DFT results

Calculations on B on Si's site in zinc-blende GeSi (space group F-43m) (ordered model, charge -1, no free-carrier scattering, 1e20 defects/cm³) with HSE06 (partly with r2SCAN force constants) + T-matrix and Boltzmann transport (remark: the same calculation in r2SCAN missed its lab check on dopants that give free carriers; the real, disordered material conducts heat much less well) yield a mean phonon-defect scattering rate from the force-constant change alone (0.5 THz) of 0.00048 ns⁻¹, a mean phonon-defect scattering rate from the force-constant change alone (1 THz) of 0.010 ns⁻¹, a mean phonon-defect scattering rate from the force-constant change alone (1.5 THz) of 0.077 ns⁻¹, a mean phonon-defect scattering rate from the force-constant change alone (2 THz) of 0.44 ns⁻¹, a mean phonon-defect scattering rate from the force-constant change alone (3 THz) of 11 ns⁻¹ and a mean phonon-defect scattering rate from the force-constant change alone (4 THz) of 32 ns⁻¹.
Calculations on a single Ir adatom on Ti(0001) under 3% of biaxial tension with r2SCAN+rVV10 (remark: this method missed its lab check on metal adatoms) yield an adsorption energy from the free atom (negative if bound) of -7.966 eV.